DFT results

1. Al₅InLa₂ in Amm2, no. 38: DFT (r2SCAN) interband ε2 (0.5 eV) 36, interband ε2 (0.75 eV) 34, interband ε2 (1 eV) 42, interband ε2 (1.25 eV) 38, interband ε2 (1.5 eV) 38, interband ε2 (2 eV) 28
2. IrZnBa₃O₆ in C2/c, no. 15: DFT (r2SCAN) net moment 0.09 μB per atom
3. NH₂TeF₅ in P2₁, no. 4: r2SCAN+rVV10 electron mass (at 4° from [101]) 0.80 m_e, electron mass (along b) 0.86 m_e, electron mass (at 4° from [10−1]) 1.1 m_e
4. HfCuAu in I4mm: DFT (r2SCAN) nearest neighbours (Cu–Au) 2.76 Å, nearest neighbours (Hf–Au) 2.77 Å